- S1 Se3 Sr4 (R-3m): DFT-r2SCAN formation energy -2.40 eV per atom
- Mo1 Ta2 W3 (P-3m1): DFT-HSE06 (remark: doubtful: it includes the strain energy of another functional's geometry) formation energy -0.12 eV per atom
- Al3BNP3 (Cm), at 2 GPa: DFT-HSE06 longest distance from B to its first shell of neighbours 1.601 Å, change in volume -1.710 %
- Pb2 Se6 Sn1 Ta3 (P-62m): DFT-HSE06 calculated band gap 0.00 eV
- Mn4Al4SiGe3 (I4mm): DFT-HSE06 density of states within about 0.4 eV of the Fermi level 0.301 states/eV per atom, spin polarisation near the Fermi level -24.97 %, largest spin moment on one atom 3.767 μB
- Ba1 O6 Pb2 Sr1 (I-42m): SCAN calculated band gap 0.19 eV
- MgZn3SSe3 (Pmm2): DFT-PBEsol mean electronic relative permittivity 6.362, long-wavelength refractive index (mean over directions) 2.522
- Li2 Na1 Nb1 Se4 (I-42m): SevenNet-0 (machine-learned potential) (remark: doubtful: the cell is unstable against strain in DFT) elastic constant C11 46.90 GPa, elastic constant C12 13.39 GPa, elastic constant C13 12.61 GPa, elastic constant C33 10.11 GPa, elastic constant C44 6.27 GPa
- scandium polonide (ScPo) (P6_3/mmc): optB88-vdW calculated band gap 0.00 eV
- Al4 As2 Se1 Sn1 (I-42m): optB86b-vdW electron effective mass 0.13 electron masses
- MnFeZn2 (Fm-3m): DFT-PBEsol density of states within about 0.2 eV of the Fermi level 0.690 states/eV per atom, mean Fermi velocity 2.944 10⁵ m/s, spin polarisation near the Fermi level -66.70 %, largest spin moment on one atom 2.818 μB
- Ba4 Mg1 Te5 (R-3m): DFT-r2SCAN (remark: without LO-TO splitting) highest zone-center phonon 199 cm⁻¹
- reidite (zirconium orthosilicate): HSE06+BSE binding energy of the lowest direct exciton 0.785 eV, energy of the lowest bright exciton 5.255 eV, refractive index at 589 nm with excitons 2.121; vs lab value: ZrSiO4 (phase not stated): refractive index = 1.97 (at 589 nm)
- Au1 Ni2 Si1 (P4/mmm): DFT-PBEsol (remark: without LO-TO splitting) highest zone-center phonon 266 cm⁻¹
- BaLa2O4 (Fd-3m): ωB97X calculated band gap 9.42 eV
- Al1 Co6 Ga3 Sr2 (P-6m2): DFT-r2SCAN density 6.513 g/cm³, mean distance to the nearest neighbour 2.575 Å, lattice constant a 5.460 Å, lattice constant c 7.556 Å, mean distance from Ga to its 6 nearest neighbours 2.460 Å, mean distance from Al to its 6 nearest neighbours 2.461 Å
- F6 Fe1 Nb1 (Fm-3m), (001)-plane biaxial strain: +0.5%: PET-OMat-S (machine-learned potential) (remark: without LO-TO splitting) highest zone-center phonon 618 cm⁻¹
- molybdenum mononitride (MoN) (P6_3/mmc), +2.4% biaxial (11-20) strain at constant perpendicular cell length: DFT-HSE06 density of states within about 0.2 eV of the Fermi level 0.295 states/eV per atom, energy relative to the unstrained cell 32.96 meV/atom, mean in-plane stress, positive in tension 21.21 GPa
- K2 Nb1 O6 Ta1 (Imm2), (010)-plane biaxial strain: +2%: DFT-PBEsol (remark: without LO-TO splitting) highest zone-center phonon 884 cm⁻¹
- TaZnGaMg (I-4m2), on the lattice of TaZnGaAl: DFT-HSE06 lowest optical phonon at the zone centre (negative if imaginary) 98.22 cm⁻¹
- Al2 Cu1 Li1 Se4 (I-42m): PET-OMat-S (machine-learned potential) lowest optical phonon at the zone centre (negative if imaginary) 74.76 cm⁻¹
- Al1 Cu3 (I4/mmm): DFT-HSE06 volume 12.5 Å³ per atom
- Al2 In1 N4 Sc1 (R-3m), pressurized to 7.5 GPa: DFT-r2SCAN volume 9.8 Å³ per atom
- K2CaH3F (Immm), +0.5% biaxial strain in the (001) plane: PBEsol+D4 volume 18.8 Å³ per atom